Computed values

Calculations on a single H adatom on Pd(111) with RPBE (remark: the same calculation in r2SCAN+rVV10 missed its lab check on barriers; the slab's magnetism may be an artefact) yield an activation energy for adatom hopping along the easiest direction of 0.148 eV.
Calculations on a lone Fe ad-atom on Rh(111) with RPBE (remark: the same calculation in r2SCAN+rVV10 missed its lab check on barriers) yield an activation energy for adatom hopping along the easiest direction of 0.176 eV.
Calculations on a lone O ad-atom on Au(100) with RPBE (remark: the same calculation in r2SCAN+rVV10 missed its lab check on barriers) yield an activation energy for adatom hopping along the easiest direction of 0.065 eV.
With DFT (PBEsol), we obtain for a single Cl adatom on monolayer 1T-ZrS2 (remark: the same calculation in r2SCAN+rVV10 missed its lab check on barriers) an activation energy for adatom hopping along the easiest direction of 0.406 eV.
With rev-vdW-DF2, we obtain for a single W atom adsorbed on the H-passivated Si(100)-2×1 surface with one H per dimer atom (remark: the same calculation in r2SCAN+rVV10 missed its lab check on barriers; the adatom is metastable, as it's lower once it enters or rearranges the surface; it may sink or react before it hops; it lies within the top layers, so is no ordinary adatom; it has partly or wholly broken a bond of the surface; assumes that the spin changes freely along the path) an activation energy for adatom hopping along the easiest direction of 1.114 eV.
Calculations on a lone Mg ad-atom on W(100) with RPBE (remark: the same calculation in r2SCAN+rVV10 missed its lab check on barriers) yield an activation energy for adatom hopping along the easiest direction of 0.482 eV and a second-lowest directional hopping barrier for surface diffusion of 0.610 eV.
With r2SCAN+rVV10, we obtain for a lone In ad-atom on Re(0001) (remark: this method missed its lab check on barriers) an activation energy for adatom hopping along the easiest direction of 0.112 eV.
With HSE06//r2SCAN+rVV10, we obtain for the Ir monomer on monolayer MoS2 (remark: the same calculation in r2SCAN+rVV10 missed its lab check on barriers) an activation energy for adatom hopping along the easiest direction of 1.041 eV.
Calculations on an individual copper atom adsorbed on the (111) surface of silver under an equibiaxial compressive strain of 3% with r2SCAN+rVV10 (remark: not checked against measurements) yield an activation energy for adatom hopping along the easiest direction of 0.062 eV.
Calculations on a single W adatom on the Ru(0001) surface alloy with 25 at.% Ti in the outermost layer with r2SCAN+rVV10 (remark: not checked against measurements; the added element's arrangement is assumed) yield an activation energy for adatom hopping along the easiest direction of 1.820 eV.
With r2SCAN+rVV10 in VASP, we obtain for a single Mo adatom on the Al(111) surface alloy with 25 at.% Zn in the outermost layer (remark: not checked against measurements; a lower route may have been missed; a lower site may have been missed; the adatom is metastable, as it's lower once it enters or rearranges the surface; it may sink or react before it hops; the adatom is partly embedded, or the surface buckles under it; functionals disagree on its spin; the added element's arrangement is assumed) an activation energy for adatom hopping along the easiest direction of 0.321 eV.
Calculations on an individual molybdenum adatom on a two-monolayer pseudomorphic titanium film on Ta(110) with RPBE (remark: not checked against measurements; the added element's arrangement is assumed) yield an activation energy for adatom hopping along the easiest direction of 0.261 eV.
Calculations on a single W adatom on monolayer WS2 under 1.5% of biaxial tension with rev-vdW-DF2 (remark: the same calculation in r2SCAN+rVV10 missed its lab check on barriers; a closer site of lower spin may have been missed; the adatom is metastable, as it's lower once it enters or rearranges the surface) yield an activation energy for adatom hopping along the easiest direction of 0.489 eV.
Calculations on a single W adatom on bare TiC(100) with RPBE (remark: the same calculation in r2SCAN+rVV10 missed its lab check on barriers) yield an activation energy for adatom hopping along the easiest direction of 1.298 eV.
Calculations on a single Ge adatom on bare GaAs(110) with r2SCAN+rVV10 (remark: this method missed its lab check on barriers) yield an activation energy for adatom hopping along the easiest direction of 0.487 eV and a second-lowest directional hopping barrier for surface diffusion of 0.998 eV.
With HSE06//r2SCAN+rVV10, we obtain for Ir₁ on bare wurtzite ZnO(10-10) (remark: the same calculation in r2SCAN+rVV10 missed its lab check on barriers; the adatom is metastable, as it's lower once it enters or rearranges the surface; it may sink or react before it hops; assumes that the spin changes freely along the path) an activation energy for adatom hopping along the easiest direction of 0.427 eV and a second-lowest directional hopping barrier for surface diffusion of 1.283 eV.
With DFT (PBEsol), we obtain for an individual molybdenum atom adsorbed on the (111) surface of platinum under an equibiaxial compressive strain of 3% (remark: not checked against measurements; functionals disagree on its spin) an activation energy for adatom hopping along the easiest direction of 0.141 eV.
With RPBE, we obtain for one Co atom adsorbed on the Ti(0001) slab with an applied equibiaxial tensile strain of 1.5% (remark: not checked against measurements; the adatom is metastable, as it's lower once it enters or rearranges the surface; functionals disagree on its spin) an activation energy for adatom hopping along the easiest direction of 0.217 eV and an E_exch, barrier for swapping with a top-layer atom of 1.170 eV.
With rev-vdW-DF2, we obtain for a single Ag adatom on θ-TaN(0001), with a full layer of NH in the places of the next N (remark: the same calculation in r2SCAN+rVV10 missed its lab check on barriers; an idealized termination) an activation energy for adatom hopping along the easiest direction of 0.017 eV.
Calculations on the Nb monomer on monolayer MoTe2 with DFT (PBEsol) (remark: the same calculation in r2SCAN+rVV10 missed its lab check on barriers; a closer site of lower spin may have been missed; the adatom is metastable, as it's lower once it enters or rearranges the surface) yield an activation energy for adatom hopping along the easiest direction of 0.650 eV.
With r2SCAN+rVV10, we obtain for a single Co adatom on the Mo(110) surface alloy with 25 at.% Mn in the outermost layer (remark: not checked against measurements; the added element's arrangement is assumed) an activation energy for adatom hopping along the easiest direction of 0.521 eV.
With r2SCAN+rVV10, we obtain for a lone Pt ad-atom on Ni(100) (remark: this method missed its lab check on barriers) an activation energy for adatom hopping along the easiest direction of 1.071 eV and an E_exch, barrier for swapping with a top-layer atom of 1.168 eV.
With HSE06//r2SCAN+rVV10, we obtain for one Al adatom on the clean monoclinic ZrO2(-111) surface (remark: the same calculation in r2SCAN+rVV10 missed its lab check on barriers) an activation energy for adatom hopping along the easiest direction of 0.953 eV and a second-lowest directional hopping barrier for surface diffusion of 1.100 eV.
With r2SCAN+rVV10, we obtain for one adsorbed Na atom on the bare (100) surface of MgO (remark: this method missed its lab check on barriers) an activation energy for adatom hopping along the easiest direction of 0.151 eV.